{"compound": "Rh", "space_group": "Fm-3m", "system": "2D triangular Rh clusters (N = 6 atoms) adsorbed on the (111) facet, no reconstruction, monatomic height, on regular lattice sites, (6×6) surface cell, bounded by A-type (square microfacet) and B-type (triangular microfacet) steps, respectively", "method": "r2SCAN+rVV10 on rescaled PBEsol geometries", "remark": "not checked against measurements; run without spin, though the metal is nearly magnetic; includes the corners and the periodic images", "excess energy of the island bounded by A steps over that bounded by B steps [meV]": 312, "energy of the A-step island relative to the B-step island, per interatomic spacing along the perimeter [meV]": 30.0}